First-principles data

Crystal & Symmetry & System & Method & Remark & Conduction band minimum below the vacuum level [eV] \\
\hline
ZrO$_2$ & - & film with its surfaces parallel to the (010) planes, roughly 10 angstroms thick & DFT (r2SCAN) & - & 3.58 \\
BiSb$_3$Se$_2$Te$_4$ & - & 2D slab & PBE+D3 & - & 4.40 \\
(11$\bar{2}$0) PbMgSe$_2$ surface & R$\bar{3}$m & film 6.1 angstroms in thickness & HSE06@PBE & - & 3.95 \\
BNbO4 & I41/amd & (110) surface, 8.9 Å film & DFT (PBEsol) & - & 5.32 \\
(010) ordered Mg$_{0.5}$Zn$_{0.5}$O surface & Pmc2$_1$ & film 11.4 angstroms in thickness & DFT (PBE) & - & 4.23 \\
(010) InGa$_2$As$_3$ surface & Imm2 & film 12.5 angstroms in thickness & DFT (PBE) & - & 4.22 \\
ordered In$_{0.5}$Ga$_{0.5}$S & R3m & 2D slab, 1 monolayer & PBE+D3(BJ) & doubtful & 4.54 \\
(11$\bar{2}$0) ordered KBeAs$_{0.5}$P$_{0.5}$ surface & P$\bar{6}$m2 & film 3.8 angstroms in thickness & DFT (PBEsol) & - & 1.86 \\
BiOCl & - & 2D slab & RPBE & - & 4.36 \\
(100) ordered Ba$_{0.5}$Sr$_{0.5}$Hf$_{0.5}$Zr$_{0.5}$O$_3$ surface & I$\bar{4}$ & film 11.7 angstroms in thickness & revTPSS & - & 2.02 \\
(11$\bar{2}$0) Ga$_3$P$_2$Sb surface & P3m1 & film 4.0 angstroms in thickness & DFT (LDA) & - & 3.95 \\
Sb4Se3Te3 & Cm & sheet, 2 layers & PBE+D3(BJ) & doubtful & 4.85 \\